Computed values

| Compound | Space group | Theory | Theoretical band gap [eV] |
|---|---|---|---|
| Zn₃YCa₂ | P4/mmm | SCAN+rVV10 | 0.00 |